DFT-r2SCAN run on Mg1 N1 Sc1 Zr2 in P4/mmm (remark: without LO-TO splitting) finished: highest-frequency Γ mode without LO–TO splitting = 515 1/cm
rVV10 run on YSc3S6 in Cm finished: volume = 22.8 Å³ per atom
r2SCAN+rVV10 run on La2 N3 Ni2 O1 in Fmmm finished: formation energy per atom = -1.16 eV per atom
PET-OMat-S (machine-learned potential) run on Cl6 Mo1 Na1 in R-3 finished: formation energy per atom = -1.26 eV per atom
MS0 run on GaAsO4 in I41/amd finished: electron effective mass = 0.20 m_0
DFT-r2SCAN run on Cd2 O7 P2 in C2/m finished: electron effective mass = 0.42 m_0
r2SCAN+D3(BJ) run on Br1 Cl1 H2 K4 in P2/m, at 6 GPa finished: static εr = 4.5
PET-OMat-S (machine-learned potential) run on Al1 In4 P5 in I-4m2 (remark: without LO-TO splitting) finished: highest-frequency Γ mode without LO–TO splitting = 401 1/cm
DFT (LDA) run on Zn3SnTe4 in I-42m finished: formation energy per atom = -0.22 eV per atom
DFT-r2SCAN run on Ag1 Ga3 P2 Se2 in P-4m2 (remark: without LO-TO splitting) finished: highest-frequency Γ mode without LO–TO splitting = 373 1/cm
r2SCANh run on B1 Mg3 N3 in P4/mmm, under uniaxial strain of +2% in the [001] direction, other dimensions fixed finished: calculated band-gap energy = 1.44 eV
PET-OMAD-S (machine-learned potential) run on Al2 Au3 in I4/mmm finished: elastic stiffness c44 = 32.29 GPa, Poisson's ratio (Hill) = 0.415
HSEsol run on Al5 As2 Sb3 in Cm, (001) plane strained biaxially by +2.25%, remaining dimensions unchanged finished: calculated direct gap Eg,dir = 1.701 eV
PET-OMAD-S (machine-learned potential) run on Al2 As1 Ti6 in P-62m finished: volume = 16.3 Å³ per atom
PET-OMat-S (machine-learned potential) run on Sc2InP in C2/m finished: volume = 22.1 Å³ per atom
PET-MAD-S 1.6 (machine-learned potential) run on Hg2 S3 Te2 Zn3 in R3m finished: G_Hill = 20.74 GPa, VRH-averaged elastic modulus E = 55.12 GPa, elastic stiffness c11 = 77.47 GPa, elastic stiffness c12 = 39.53 GPa, elastic stiffness c13 = 36.30 GPa, elastic stiffness c33 = 107.1 GPa